Simulation summary

Within r2SCAN, from the optical spectrum, cubic Hf₄CoGa (space group F-43m) is found to have a free-carrier plasma frequency ωp of 1.45 eV.
monoclinic KPd₂Pb₂ (space group C2/m) was studied in r2SCAN, from the optical spectrum, where its free-carrier plasma frequency ωp equals 3.92 eV.
orthorhombic Ba₂ScAs₂ (space group Ibam) was studied in r2SCAN, from the optical spectrum, where its free-carrier plasma frequency ωp equals 1.45 eV.
hexagonal Co₃Ni (space group P6₃/mmc) was studied in r2SCAN, from the optical spectrum, where its free-carrier plasma frequency ωp equals 6.41 eV.
Within r2SCAN, from the optical spectrum, sillenite Bi₁₂AlO₂₀ is found to have a free-carrier plasma frequency ωp of 1.03 eV.
orthorhombic HfZr₅N₃ (space group Cmmm) was studied in r2SCAN, from the optical spectrum, where its free-carrier plasma frequency ωp equals 3.89 eV.
Within r2SCAN, from the optical spectrum, monoclinic SrCaPt (space group P2₁/c) is found to have a free-carrier plasma frequency ωp of 2.44 eV.
Within r2SCAN, from the optical spectrum, triclinic La₄MgTi₃O₁₂ (space group P-1) is found to have a free-carrier plasma frequency ωp of 0.81 eV.
Within r2SCAN, from the optical spectrum, In3S4 (space group R-3m) is found to have a free-carrier plasma frequency ωp of 3.40 eV.
α-diplatinum silicide (wavelength: 633, thickness: 10) was studied in r2SCAN, from the optical spectrum, where its free-carrier plasma frequency ωp equals 7.42 eV.
orthorhombic Zr₃Fe₂Si₃ (space group Cmcm) was studied in r2SCAN, from the optical spectrum, where its free-carrier plasma frequency ωp equals 1.71 eV.
monoclinic Sr₂Y₃Te₆ (space group C2/m) was studied in r2SCAN+rVV10, from the optical spectrum, where its free-carrier plasma frequency ωp equals 2.54 eV.
monoclinic Sr₂Zn₃Ge (space group Cm) (wavelength: 1000, thickness: 10) was studied in r2SCAN, from the optical spectrum, where its free-carrier plasma frequency ωp equals 3.35 eV.
Within PBEsol, from the optical spectrum, hexagonal Zr₅Sn₃ (space group P6₃/mcm) (wavelength: 1550, thickness: 10) is found to have a free-carrier plasma frequency ωp of 2.46 eV.
Within r2SCAN, from the optical spectrum, Y4GaN3 (space group P63/mmc) is found to have a free-carrier plasma frequency ωp of 3.47 eV.
Within r2SCAN, from the optical spectrum, monoclinic Pd₂GaTe (space group P2₁/c) is found to have a free-carrier plasma frequency ωp of 3.51 eV.
Within r2SCAN, from the optical spectrum, monoclinic Hf₂NbMn₃ (space group P2₁/m) (wavelength: 633, thickness: 10) is found to have a free-carrier plasma frequency ωp of 2.84 eV.
tetragonal FePt₂ (space group I4/mmm) was studied in r2SCAN, from the optical spectrum, where its free-carrier plasma frequency ωp equals 7.10 eV.
Within r2SCAN, from the optical spectrum, cubic Cu₇Zn₉ (space group Pm-3m) is found to have a free-carrier plasma frequency ωp of 9.28 eV.
triclinic Ti₁₁O₁₈ (space group P1) (wavelength: 633, thickness: 10) was studied in r2SCAN, from the optical spectrum, where its free-carrier plasma frequency ωp equals 1.09 eV.
Within r2SCAN, from the optical spectrum, rhombohedral Ca₂Al₃Ge (space group R-3m) is found to have a free-carrier plasma frequency ωp of 4.91 eV.
hexagonal ScZr₃ (space group P6₃/mmc) was studied in r2SCAN, from the optical spectrum, where its free-carrier plasma frequency ωp equals 3.17 eV.
hexagonal CaPdPb (space group P-62m) was studied in r2SCAN, from the optical spectrum, where its free-carrier plasma frequency ωp equals 3.69 eV.
Within r2SCAN+rVV10, from the optical spectrum, tetragonal YNi₂Si₂ (space group I4/mmm) is found to have a free-carrier plasma frequency ωp of 5.09 eV.